When spinel CoFe2O4 in Fd-3m (start: r²SCAN+U) is calculated with spin-polarised G₀W₀@r²SCAN+U, the lowest empty d level relative to the conduction band minimum (G0W0 on top of r²SCAN+U) is 0.00 eV. We ran spin-polarised G₀W₀@r²SCAN+U on Fe2GeO4 in Fd-3m (start: r²SCAN+U) and found that its lowest empty d level relative to the conduction band minimum (G0W0 on top of r²SCAN+U) is 1.27 eV.